Calculated properties

Compound, Space group, Case, Theory, Result
Ta₆VRu, I4/mmm, "W(V) defect, substituted fraction x = 1/4", HSE06, density of states within about 0.4 eV of the Fermi energy 0.715 states/eV per atom
Heusler TiCo2Al, Fm-3m, "Cd substituting for Al, 1 in 8", PBEsol, density of states within about 0.4 eV of the Fermi energy 0.587 states/eV per atom; electron spin polarization in an energy window around E_F 36.89 %; total spin moment per cell 6.718 μB; largest atomic spin magnetic moment 0.526 μB
Sn₄Sb₃Te, Cmmm, "V(Sb)⁰ defect (site 1 of 2), periodic cell with 32 atoms", HSE06, density of states within about 0.4 eV of the Fermi energy 0.414 states/eV per atom
TiRu₄Al₃, I4/mmm, "V(Al)⁰ defect (site 2 of 2), periodic cell with 32 atoms", HSE06, density of states within about 0.4 eV of the Fermi energy 0.565 states/eV per atom
SrRhGe₂Si, I4mm, -, HSE06, density of states within about 0.4 eV of the Fermi energy 0.303 states/eV per atom
AgGa2Se4, P-42m, "In substituting for Ag, 1 in 4", r²SCAN+SOC, density of states within about 0.4 eV of the Fermi energy 0.361 states/eV per atom
Nb₆WRh, I4/mmm, "Pt(Rh) defect, substituted fraction x = 1/4", MVS, density of states within about 0.4 eV of the Fermi energy 0.734 states/eV per atom
Ru₂B₃, P6₃/mmc, -, BEEF-vdW, density of states within about 0.4 eV of the Fermi energy 0.223 states/eV per atom
Zr₂PtPdCu₂In₂, P4̄m2, -, HISS, density of states within about 0.4 eV of the Fermi energy 0.285 states/eV per atom
Hf₂PtAl₂, P4/mbm, -, r2SCAN, density of states within about 0.4 eV of the Fermi energy 0.357 states/eV per atom
ScNi₂Sb, Fm3̄m, "Ga(Sb) defect, substituted fraction x = 1/8", optB88-vdW, density of states within about 0.4 eV of the Fermi energy 0.560 states/eV per atom
TiPd₃, I4/mmm, "V(Pd)⁰ defect (site 1 of 2), periodic cell with 32 atoms", PBEsol, density of states within about 0.4 eV of the Fermi energy 0.654 states/eV per atom
ScRh2Ni, P4/mmm, -, optB88-vdW, density of states within about 0.4 eV of the Fermi energy 1.067 states/eV per atom
HfSn₂S₂Te₃Se, Cm, -, rev-vdW-DF2, density of states within about 0.4 eV of the Fermi energy 0.355 states/eV per atom; mixing energy relative to HfSn₂S₂Se₄ and HfSn₂S₂Te₄ in the Cm structure -21.50 meV atom⁻¹
ZrP, R3m, "As substituting for P (site 2 of 2), 1 in 14", AM05, density of states within about 0.4 eV of the Fermi energy 0.302 states/eV per atom
TaZn₂Ga₄, I4/mmm, -, SOGGA, density of states within about 0.4 eV of the Fermi energy 0.358 states/eV per atom